bare Co(0001), surface Co atom (bonded to 9 Co, and to Cl of the adsorbate; 0.1 Å above the adsorbate-free surface's top heavy atom; one of 3 alike) beside adsorbed atomic Cl, coverage 1.19 per nm²; PBEsol ΔSCF on r2SCAN+rVV10 geometries (remark: its calibration, in a metal, may not carry over; about the mean of a spin-split line); Co 2p3/2 core-level binding energy relative to E_F (calibrated against one experimental peak) 778.14 eV
Si-terminated bare CoSi2(111) surface (outermost trilayer Si-Co-Si), surface Co atom (bonded to 7 Si, and to Ti of the adsorbate; 0.7 Å below the adsorbate-free surface's top heavy atom) beside intact adsorbed Ti(OMe)4, adsorbate coverage of 0.91 per nm²; PBEsol ΔSCF on r2SCAN+rVV10 geometries (remark: its lab check passed, but had no case like this; its calibration, in a metal, may not carry over); Co 2p3/2 core-level binding energy relative to E_F (calibrated against one experimental peak) 778.86 eV
bare Ti(0001) surface, Co atom (in C6H5CoO; bonded to 6 C, and to 3 Ti of the surface) of the adsorbed product of the step CoCp(CO)2 → Co(C5H5)(CO)* + CO*, adsorbate coverage of 0.84 per nm²; r2SCAN ΔSCF on r2SCAN+rVV10 geometries (remark: its lab check passed, but had no case like this; its calibration, in a metal, may not carry over; the product may have lower forms; less sure for a transition metal in a compound); Co 2p3/2 core-level binding energy relative to E_F (calibrated against one experimental peak) 778.62 eV